| formula | system | functional | result |
|---|---|---|---|
| wurtzite AlN co-doped with Be (12.5% of cation sites) and Hf (12.5% of cation sites) | 0 GPa, Al36Be6Hf6N48 quasirandom supercell, single configuration | r2SCAN+rVV10 | mean Bader charge of Al 2.50 e; mean Bader charge of Hf 2.33 e; mean Bader charge of Be 1.73 e; mean Bader charge of N -2.38 e |
| wurtzite Al0.75Sc0.25N with Ca on 2.08% of the cation sites and Si on 2.08% of the cation sites | stress-free, one quasi-random Al34Sc12SiCaN48 cell | r2SCAN+rVV10 | mean Bader charge of Al 2.49 e; mean Bader charge of Sc 1.88 e; mean Bader charge of Ca 1.42 e; mean Bader charge of Si 3.13 e; mean Bader charge of N -2.33 e |